freestanding (100)-oriented antipolar Pbca Hf0.5Zr0.5O2 thin film with a thickness of 5 cation layers, indices based on a 10.0 × 5.2 × 5.1 Å unit cell, layered Hf/Zr ordering, bare surfaces
functional: HSE06 on r²SCAN+rVV10 geometries
remark: not checked against measurements; the k-mesh can miss a band edge
electron affinity (from the bulk band edge, face with the higher vacuum level): 3.25 eV
electron affinity (from the bulk band edge, face with the lower vacuum level): 2.96 eV

adsorbed HF on bare Cu(100), molecular adsorption, coverage 0.99 nm⁻²
functional: RPA@PBEsol//r²SCAN+rVV10
remark: not checked against measurements
adsorption energy (negative if bound): -0.02 eV

the gas-phase reaction AlCl2(NHiPr) → AlCl2(NH2) + propene
functional: transition-state theory on CCSD(T)//PBE0-D3(BJ)
remark: not checked against measurements
log10 of the high-pressure rate constant in s⁻¹ (200 °C): -22.2
log10 of the high-pressure rate constant in s⁻¹ (300 °C): -15.9
log10 of the high-pressure rate constant in s⁻¹ (400 °C): -11.5

the gas-phase reaction W(CH3)6 → W(CH3)5 + CH3
functional: ωB97M(2)//PBE0-D3(BJ)
reaction enthalpy at 298 K: 164.9 kJ/mol

dissociative attachment process e + IrH(CO)3 → H⁻ + Ir(CO)3 in the gas phase
functional: CCSD(T)//ωB97X-D3(BJ)
remark: not checked against measurements
thermochemical threshold energy at 0 K: 2.68 eV

bixbyite In2O3 (Ia-3), W on In's site, on the 24d site with 6 O neighbours at a mean 2.19 Å
functional: r²SCAN with HSE06 band edges + a polaron self-interaction correction
remark: a lower state may be missing; such peaks were too low in GaN
emission peak if radiative (hole capture at charge +2): 1.16 eV

the reaction Ru(acac)2* → Ru(acac)* + acac* on Ru(0001), acac: acetylacetonate
functional: rev-vdW-DF2
Ru-O distance in the transition state (breaking bond): 2.62 Å
magnitude of the transition state's imaginary frequency (rigid slab): 20 cm-1
net Bader charge on the adsorbate in the transition state: -1.40 e
zero-point correction to the forward barrier: -0.04 eV

CH3CCHN(CH3)CH3(ads) → CH3CCN(CH3)CH3(ads) + H(ads) on NiAl(110) with mixed Al/Ni termination
functional: r²SCAN+rVV10//rev-vdW-DF2
remark: the same calculation in rev-vdW-DF2 missed its lab check
activation barrier from the adsorbed reactant: 0.66 eV

amorphous GaZnO_x (Ga/Zn = 1/5), Zn atom (bonded to 5 O at 1.95 to 2.30 Å), no defects, quench #2
functional: LAK on r²SCAN geometries
remark: such values missed their lab check; a learned potential made the glass
quadrupole coupling C_Q of ⁶⁷Zn: 16.9 MHz

surface-bound SiCH3 on silicon-terminated C54-TiSi2(111)
functional: optB88-vdW//rev-vdW-DF2
remark: the same calculation in rev-vdW-DF2 missed its lab check
formation energy (against CH4(g), SiH4(g) and H2(g)): 0.15 eV

the gas-phase dissociation RhCp(C2H4)(CO) → RhCp(C2H4) + CO
functional: ωB97M-V//ωB97X-D3(BJ)
remark: not checked against measurements; far from the other functionals
bond dissociation energy at 0 K: 1.92 eV

titanium silicon carbide (P6_3/mmc), migration of the Cu interstitial
functional: DFT-r2SCAN
remark: not checked against measurements
migration barrier (within the (001) plane): 0.38 eV
upper bound on the migration barrier (in all three dimensions): 6.86 eV
solution energy at the highest saddle (against bulk Cu): 1.05 eV

Si(100)-(2×1), with one H on each dimer atom, Nb atom (bonded to H and 5 Cl) of intact adsorbed NbCl5, coverage 0.85 per nm²
functional: r²SCAN ΔSCF on r²SCAN+rVV10 geometries
remark: not checked against measurements; less sure for a transition metal in a compound
initial-state part of the Nb 3d5/2 shift (relative to Nb bonded to 5 Cl in gaseous NbCl5): -0.50 eV

(100)-cut slab of θ-Al2O3 (C2/m) with 6 cationic layers and vacuum on both sides, 11.8 × 2.9 × 5.6 Å cell setting, 2×1 lateral supercell, uptake of 5 H2O per 33 Å² of each surface
functional: r²SCAN+rVV10
remark: not checked against measurements; some molecules are loosely bound and turn easily; sensitive to the arrangement of H
effective coordination number in cation layer 1 (counted from the face with the higher vacuum level): 4.9
effective coordination number in cation layer 2 (counted from the face with the higher vacuum level): 4.9
effective coordination number in cation layer 3 (counted from the face with the higher vacuum level): 4.9
effective coordination number in cation layer 4 (counted from the face with the higher vacuum level): 4.9
effective coordination number in cation layer 5 (counted from the face with the higher vacuum level): 4.9
effective coordination number in cation layer 6 (counted from the face with the higher vacuum level): 4.9

amorphous WO3, OH coverage 4.1 nm⁻² (native WOx model), tetrakis(tert-butoxo)hafnium adsorbed, cell footprint 1.46 nm²
functional: ωB97M-V//r²SCAN+rVV10
remark: not checked against measurements; one patch of a glass that a learned potential made
molecular adsorption energy (negative if bound): -1.54 eV

amorphous InGaZnO_x (In/Ga/Zn molar ratio 1/1/4), O atom (bonded to 1 In and 3 Zn at 1.94 to 2.13 Å), no defects, quench #2
functional: r²SCAN with semicore states
remark: such values missed their lab check; a learned potential made the glass
quadrupole coupling C_Q of ¹⁷O: -2.54 MHz

amorphous HfO2 surface bearing 6.7 OH groups per nm², reaction [I]* + Hf(NMe2)4 → NMe2* + [I]Hf(NMe2)3 (Hf(NMe2)4 = tetrakis(dimethylamido)hafnium) at a full inhibitor layer of iodoethane (bound by EtI → C2H5* + I*; 1.7 per nm²), cell footprint 1.19 nm²
functional: rev-vdW-DF2//r²SCAN+rVV10
remark: not checked against measurements; crowded by its periodic images; from a constrained structure, not a true saddle; one patch of a glass that a learned potential made; the constraint may raise the top
activation barrier (from the adsorbed state): 0.40 eV

thermal ALD of CoAl on Al/Co-terminated CoAl(110) from Co(CO)3(NO), then AlI3, then H2, doses: 10 Pa for 2 s then 100 Pa for 10 s then 100 Pa for 10 s, with 5 s purges
functional: a mean-field microkinetic model on RPBE//rev-vdW-DF2 (worse than guessing on published processes)
remark: this model missed its lab check; growth from the precursor alone may be false; the model has no sink for the precursor's carbon, so any that stays limits growth; saturation is unsure, as dense layers rebuild the surface; self-limited growth, off the film's composition, with solid AlN favoured; not yet steady
net Al growth per cycle (200 °C): 0.00 atoms/nm²
net Co growth per cycle (200 °C): 0.18 atoms/nm²

amorphous SiO2 surface bearing 4.1 OH groups per nm², reaction O-H* + HfCp(OMe)3 → O-Hf(C5H5)(OMe)2* + MeOH (HfCp(OMe)3 = (cyclopentadienyl)trimethoxohafnium) at a full inhibitor layer of bis(dimethylamino)dimethylsilane (bound by SiMe2(NMe2)2 + H* → SiC4H12N* + C2H7N; 2.1 per nm²), less one molecule per cell,, 10 Pa gas pressure, 1.45 nm² cell
functional: transition-state theory on optB88-vdW//r²SCAN+rVV10
remark: not checked against measurements; one patch of a glass that a learned potential made; the reference layer relaxed to a lower form; the slab has a lower form; with estimated vibrations
log10 of the net rate per site in s⁻¹, ignoring competing reactions (150 °C): 4.0
log10 of the net rate per site in s⁻¹, ignoring competing reactions (250 °C): 2.7
log10 of the net rate per site in s⁻¹, ignoring competing reactions (350 °C): 1.4

wz-AlN:Ca,Zr with 25% Ca and 25% Zr as percentages of all cation sites, zero external stress, single Al24Ca12Zr12N48 SQS cell, concerted ferroelectric switching via layered hexagonal geometry
functional: r²SCAN+rVV10
volume per cation site (at the transition state): 25.14 Å³
c/a ratio (at the transition state): 1.264
calculated band gap (at the transition state): 1.1 eV

B2Ta3 (P4/mbm), crystal structure from r2SCAN
functional: HSE06 + Boltzmann transport with a constant mean free path
remark: the same calculation in r2SCAN missed its lab check
ordinary weak-field Hall coefficient at 295 K (negative if electron-like) (field along a): 2.77 ×10⁻¹⁰ m³/C
ordinary weak-field Hall coefficient at 295 K (negative if electron-like) (field along c): 3.29 ×10⁻¹⁰ m³/C
ordinary weak-field Hall coefficient at 295 K (negative if electron-like) (averaged over directions): 2.94 ×10⁻¹⁰ m³/C

one W atom on a free-standing graphene membrane with a F-terminated nanopore made by removing one six-membered ring, with 6 rim atoms bearing one F each
functional: r²SCAN+rVV10
remark: this method missed its lab check; a lower state that displaces an atom of the sheet isn't counted
binding energy (at its deepest site, against the free atom, positive if bound): 1.86 eV
energy relative to bulk W (at its deepest site): 6.50 eV
energy relative to an adatom on the pristine sheet (at its deepest site): -1.26 eV

reaction Ir(Me-amd)(CO)2(g) + SiH2Cl2(g) → IrSi(s) + 1/2 CH3CHNCH3(g) + 1/2 CH3NCCH2(g) + CH2NH(g) + 2 CO(g) + 2 HCl(g), Me-amd: N,N'-dimethylacetamidinate
functional: r²SCAN+rVV10//rev-vdW-DF2
remark: this method missed its lab check, putting depositions too far uphill
electronic reaction energy: 3.33 eV
reaction free energy with each gas at 1 bar (200 °C): 0.36 eV
reaction free energy with each gas at 1 bar (300 °C): -0.19 eV
reaction free energy with each gas at 1 bar (400 °C): -0.74 eV

WSi2 (I4/mmm), C11b structure, in tension along [100], other stresses relaxed
functional: DFT-r2SCAN
lowest phonon frequency (over a small supercell's wavevectors without the translations, negative if imaginary, at 10% tensile strain): 2.60 THz
lowest phonon frequency (over a small supercell's wavevectors without the translations, negative if imaginary, at 12.5% tensile strain): 1.44 THz

Mo(NH)F3* dissociation to MoF3* + NH* on β-Mo2N(001) (Mo/N termination)
functional: rev-vdW-DF2
remark: this method missed its lab check
activation barrier from the adsorbed reactant: 1.66 eV

product complex for the gas-phase ligand-exchange reaction Ti(CH3)Cl3 + Al(CH3)3 → Ti(CH3)2Cl2 + Al(CH3)2Cl, singlet state
functional: ωB97X-D3(BJ)
entropy at 298 K and 1 bar relative to the separated reactants: -163.8 J/(mol K)
Cl-Al distance (additional bond between the two reactants): 2.29 Å
Cl-Al Mayer bond order (additional bond between the two reactants): 0.60
total Hirshfeld charge on the first reactant's atoms: 0.01 e

Ti–O bond cleavage in Ti(OH)2F-OTi(OH)3 (a cluster model of TiO2) by HF in aqueous solution, extra explicit waters: 3, etchant: 1 M, path: new group binds to the metal first
functional: ωB97M-V/SMD//B3LYP-D4
remark: this method missed its lab check; includes the metal's uptake of water; the metal may hold too few waters; forms with a further bridge, which can be much lower, were left out
Gibbs energy of the reactant complex relative to the separated reactants (25 °C): 1.1 kJ/mol
Gibbs energy of the first transition state relative to the separated reactants (Ti-F forms and H transfer, 25 °C): 14.6 kJ/mol
Gibbs energy of the first intermediate relative to the separated reactants (with the bond whole and a new group other than water on the metal, 25 °C): -34.4 kJ/mol
Gibbs energy of the second transition state relative to the separated reactants (H transfer, 25 °C): -3.7 kJ/mol
Gibbs energy of the second intermediate relative to the separated reactants (with the bond whole and a new group other than water on the metal, 25 °C): -10.8 kJ/mol
Gibbs energy of the third transition state relative to the separated reactants (Ti-O breaks, 25 °C): 13.1 kJ/mol

a polycrystalline θ-CuAl2 interconnect line with a 1 nm nonconducting liner, trench twice as deep as wide, 295 K, diffuse walls, no grain boundaries
functional: r²SCAN + a Boltzmann-Landauer line model
remark: not checked against measurements; some of the line model's inputs missed their lab checks
resistance per length (12 nm wide trench): 478 Ω/μm

free-standing ZrO2 slab (parent phase: tetragonal P42/nmc, orientation: (101), cation layers: 6), indexed on a 3.6 × 3.6 × 5.2 Å cell, bare, doped with 1 Al for Zr and 1 interstitial H per 45 Å² cell, dopants in the middle layers
functional: r²SCAN+rVV10
remark: not checked against measurements; the doped film is only metastable
solution energy (taking up corundum and H2O and giving off monoclinic ZrO2): 1.270 eV per Al
magnitude of the change on doping in the vacuum-level step: 0.11 eV

Al3Sc (Pm-3m), O trapped at a vacancy of Sc
functional: PBEsol on rescaled r²SCAN geometries
remark: not checked against measurements
log10 of the vacancies per host atom needed to trap half of the O (100 °C): -3.8
log10 of the vacancies per host atom needed to trap half of the O (400 °C): -2.4
log10 of the vacancies per host atom needed to trap half of the O (800 °C): -1.8

wurtzite AlN with Sc on 50% of the cation sites, (0001) film at +2% biaxial strain, one quasi-random Al24Sc24N48 cell
functional: DFT-r2SCAN
remark: the same calculation in r2SCAN+rVV10 missed its lab check
optical permittivity perpendicular to c: 5.41
optical permittivity along c: 5.89

beta-Si3N4 (P63/m), La on Si's site
functional: r²SCAN with HSE06 band edges
remark: such peaks were too low in GaN; this method missed its lab check on levels
emission peak if radiative (electron capture at charge 0): 2.86 eV